First-principles data

[r²SCAN] Al9Mn2 (space group P21/c): modulus of elasticity in shear = 71 GPa, Young's modulus E = 170 GPa
[r²SCAN] NbIr2Ba3KO12(11-20) surface (space group R3m): specific surface energy = 1.02 J m-2